1. ligand-dissociation step Ir(cyclo[CCHCHCHCH])(CO)2* ⟶ Ir(CO)2* + cyclo[CCHCHCHCH]* at the Ir(100) surface: harmonic transition-state theory on rev-vdW-DF2 (remark: this method missed its lab check on barriers) lg(k_rev/s⁻¹) at 300 °C, site-normalised, unit coverages 10.5
2. reaction Al(dmap)(CH3)2* → Al(CH3)2* + dmap* on Ni(111), dmap: 1-dimethylamino-2-propoxide: harmonic transition-state theory on optB88-vdW//rev-vdW-DF2 (remark: the same calculation in rev-vdW-DF2 missed its lab check on barriers; only an estimate, as no saddle converged; further bonds break past the saddle) lg(k_rev/s⁻¹) at 300 °C, site-normalised, unit coverages 2.2, base-10 logarithm of the reactive sticking coefficient at 300 °C -4.6
3. dissociative step Si2H6* → 2 SiH3* on the Si-terminated TaSi2(10-12) slab precovered to 6.5 I nm⁻², A = 1.53 nm²: harmonic transition-state theory on RPBE//rev-vdW-DF2 (remark: the surface itself rearranges; the layer rearranges into a higher form than its reference, and a lower one may exist; an adsorbed state may be short-lived; the search may have missed a lower arrangement of the layer; no saddle, and the path may rise further) lg(k_rev/s⁻¹) at 300 °C, site-normalised, unit coverages 7.7
4. HI* → H* + I* on NiAl(110) (Al/Ni-terminated) with 7.5 I/nm² preadsorbed, A = 0.94 nm²: harmonic transition-state theory on r2SCAN+rVV10//rev-vdW-DF2 (remark: the same calculation in rev-vdW-DF2 missed its lab check on clean surfaces' barriers; the layer rearranges into a higher form than its reference, and a lower one may exist; the barrier may be too high, as the path starts above the reactants' lowest state) lg(k_rev/s⁻¹) at 300 °C, site-normalised, unit coverages 6.8
5. the reaction SiBrCl3* → SiBrCl2* + Cl* on Si-terminated HfSi(210) (axes b < c < a): harmonic transition-state theory on RPBE//rev-vdW-DF2 lg(k_rev/s⁻¹) at 300 °C, site-normalised, unit coverages -9.4, base-10 logarithm of the reactive sticking coefficient at 300 °C -10.2
6. reaction MoCp2Cl2* + Al* → MoCp2Cl* + AlCl* on Mo(110): harmonic transition-state theory on r2SCAN+rVV10//rev-vdW-DF2 (remark: the same calculation in rev-vdW-DF2 missed its lab check on barriers; an adsorbate's ring lies on the surface, and has nearly left its metal; further bonds break past the saddle) lg(k_rev/s⁻¹) at 300 °C, site-normalised, unit coverages -16.0
7. *SiCl2F2 → *SiClF2 + *Cl on the Co/Si-terminated CoSi2(110) facet: harmonic transition-state theory on RPBE//rev-vdW-DF2 lg(k_rev/s⁻¹) at 300 °C, site-normalised, unit coverages 0.7, base-10 logarithm of the reactive sticking coefficient at 300 °C -14.0
8. formation of Hhfac* and HCOO* from hfac* and HCOOH* on Rh(100), Hhfac: hexafluoroacetylacetone (enol), hfac: hexafluoroacetylacetonate: harmonic transition-state theory on optB88-vdW//rev-vdW-DF2 (remark: the same calculation in rev-vdW-DF2 missed its lab check on barriers) lg(k_rev/s⁻¹) at 300 °C, site-normalised, unit coverages 8.4
9. CH3CH2OH(ads) → CH3CH2O(ads) + H(ads) on Ru(0001) with 1.3 nm⁻² of preadsorbed 1,5-cyclooctadiene, 1.59 nm² cell, cod: 1,5-cyclooctadiene: harmonic transition-state theory on RPBE//rev-vdW-DF2 lg(k_rev/s⁻¹) at 300 °C, site-normalised, unit coverages 3.1
10. H transfer to the surface (SiH3Cl* → SiH2Cl* + H*) on the Si-terminated (112) slab of tetragonal WSi2 with a preadsorbed O layer of 12.9 atoms nm⁻², A = 1.24 nm²: harmonic transition-state theory on rev-vdW-DF2 (remark: this method missed its lab check on clean surfaces' barriers; the surface itself rearranges; may include a further rebuilding of the surface) lg(k_rev/s⁻¹) at 300 °C, site-normalised, unit coverages 0.9, common logarithm of the reaction probability per surface collision from the gas phase at 300 °C, layer blocking not included -10.1
11. dissociation of AlH(CH3)2* into AlH(CH3)* and CH3* on the Al-terminated Al3Ta(110) slab precovered by N(CH3)2 at 3.6 per nm², A = 1.4 nm²: harmonic transition-state theory on RPBE//rev-vdW-DF2 (remark: an adsorbed state may be short-lived; the layer rearranges into a higher form than its reference, and a lower one may exist; only an estimate, as no saddle converged) lg(k_rev/s⁻¹) at 300 °C, site-normalised, unit coverages 5.3
12. *CoH(PF2) → *Co(PF2) + *H on the Al/Co-terminated CoAl(110) facet: harmonic transition-state theory on rev-vdW-DF2 (remark: this method missed its lab check on barriers; a ligand is bound by another atom than usual) lg(k_rev/s⁻¹) at 300 °C, site-normalised, unit coverages 11.5
13. detachment of acac from SiH3 in SiH3OC(CH3)(CHC(CH3)(O))* on Pt(111), with both fragments remaining adsorbed, acac: acetylacetonate: harmonic transition-state theory on RPBE//rev-vdW-DF2 (remark: the path may rise further; it probably has a faster way to split; only an estimate, as no saddle converged; further bonds break past the saddle) lg(k_rev/s⁻¹) at 300 °C, site-normalised, unit coverages 9.0, base-10 logarithm of the reactive sticking coefficient at 300 °C -11.4
14. SiH3Cl* → SiH3* + Cl*, Ni/Si-terminated NiSi(111), 1.3 iPr-amd nm⁻² precoverage, 1.54 nm² cell, iPr-amd: N,N'-diisopropylacetamidinate: harmonic transition-state theory on RPBE//rev-vdW-DF2 (remark: only an estimate, as no saddle converged) lg(k_rev/s⁻¹) at 300 °C, site-normalised, unit coverages -3.0, common logarithm of the reaction probability per surface collision from the gas phase at 300 °C, layer blocking not included -13.2
15. MoF5* + H* → MoF4* + HF* on the Mo/N-terminated β-Mo2N(001) surface: harmonic transition-state theory on RPBE//rev-vdW-DF2 (remark: a lower minimum than the products' lies just after the saddle; the path's real top is probably higher; only an estimate, as no saddle converged) lg(k_rev/s⁻¹) at 300 °C, site-normalised, unit coverages 9.0
16. elementary step SiHCl3(ads) → SiHCl2(ads) + Cl(ads) on PF3-precovered (2.9 nm⁻²) δ-Ni2Si(100) with Ni termination, indexed in the b < a < c setting, A = 1.05 nm²: harmonic transition-state theory on rev-vdW-DF2 (remark: this method missed its lab check on clean surfaces' barriers; the layer rearranges into a higher form than its reference, and a lower one may exist) lg(k_rev/s⁻¹) at 300 °C, site-normalised, unit coverages 2.6, common logarithm of the reaction probability per surface collision from the gas phase at 300 °C, layer blocking not included 0.0
17. *CH3CH(CH3)O → *CH3CHCH3 + *O on the Si/Ti-terminated Ti5Si3(0001) facet: harmonic transition-state theory on RPBE//rev-vdW-DF2 (remark: the program warned about an electronic state; an adsorbed atom has sunk below the surface) lg(k_rev/s⁻¹) at 300 °C, site-normalised, unit coverages -5.3
18. reaction Al(C2H5)(EtCp)* → Al(C2H5)* + (EtCp)* on Al/Ru-terminated RuAl(110): harmonic transition-state theory on r2SCAN+rVV10//rev-vdW-DF2 (remark: the same calculation in rev-vdW-DF2 missed its lab check on barriers; the slab's lower magnetic state isn't used) lg(k_rev/s⁻¹) at 300 °C, site-normalised, unit coverages 5.1
19. Si2H6* → 2 SiH3* on Si-terminated NbSi2(10-12) with 7.8 CH3O/nm² preadsorbed, A = 1.53 nm²: harmonic transition-state theory on rev-vdW-DF2 (remark: this method missed its lab check on clean surfaces' barriers; the surface itself rearranges; the layer rearranges into a higher form than its reference, and a lower one may exist; the barrier may be too low, as DFT didn't follow the whole path) lg(k_rev/s⁻¹) at 300 °C, site-normalised, unit coverages -8.5
20. SiH3Cl* → SiH3* + Cl* on a RuSi(110) slab (CsCl type, Ru/Si-terminated) with a preadsorbed Cl coverage of 7.2 nm⁻², A = 0.97 nm²: harmonic transition-state theory on rev-vdW-DF2 (remark: this method missed its lab check on clean surfaces' barriers; the saddle has no imaginary mode on a rigid slab; the surface itself rearranges; the layer rearranges into a higher form than its reference, and a lower one may exist) lg(k_rev/s⁻¹) at 300 °C, site-normalised, unit coverages 8.3, common logarithm of the reaction probability per surface collision from the gas phase at 300 °C, layer blocking not included -5.2
21. TiBr* to Ti* + Br* step over Al-terminated Al3Ti(110) pre-covered by Al(CH3) at 5.7 per nm², A = 1.4 nm²: harmonic transition-state theory on optB88-vdW//rev-vdW-DF2 (remark: the same calculation in rev-vdW-DF2 missed its lab check on clean surfaces' barriers; the layer rearranges into a lower form than its reference; an adsorbed state may be short-lived; the layer has a lower arrangement that the search missed; the barrier may be too high, as the path starts above the reactants' lowest state; the saddle has no imaginary mode on a rigid slab; counts from the reactant's rearranged layer; the top may be too high, as its layer is in a higher form than the reactant's; the search may have missed a lower arrangement of the layer) lg(k_rev/s⁻¹) at 300 °C, site-normalised, unit coverages 4.8
22. reaction Al(EtCp)I2* → Al(EtCp)I* + I* on Al-terminated Ni2Al3(10-11): harmonic transition-state theory on rev-vdW-DF2 (remark: this method missed its lab check on barriers) lg(k_rev/s⁻¹) at 300 °C, site-normalised, unit coverages 9.9, base-10 logarithm of the reactive sticking coefficient at 300 °C 0.0
23. reaction Si2H6* → SiH3SiH2* + H* on Si-terminated MnP-type RhSi(011) (axes b < a < c) precovered with 4.4 CH2CHCH2 per nm², A = 1.58 nm²: harmonic transition-state theory on r2SCAN+rVV10//rev-vdW-DF2 (remark: the same calculation in rev-vdW-DF2 missed its lab check on clean surfaces' barriers; the layer rearranges into a higher form than its reference, and a lower one may exist; the barrier may be too high, as the path starts above the reactants' lowest state; the saddle is mainly another motion than the bond's breaking) lg(k_rev/s⁻¹) at 300 °C, site-normalised, unit coverages -7.2
24. the reaction Si2H6* + F* → SiH3SiH2* + HF* on Si/Ti-terminated C54-TiSi2(131) (axes a < b < c): harmonic transition-state theory on RPBE//rev-vdW-DF2 (remark: an adsorbate has partly split) lg(k_rev/s⁻¹) at 300 °C, site-normalised, unit coverages 3.0